Formula & Space group & Case & Functional & Remark & E$_{seg}$ at the site nearest the fault plane, negative for binding [eV] \\
\hline
Pt & Fm$\bar{3}$m & Si_Pt at the unstable stacking fault along the 1/6[11$\bar{2}$] slip path on (111) & RPBE on r2SCAN geometries & not checked against measurements & -0.086 \\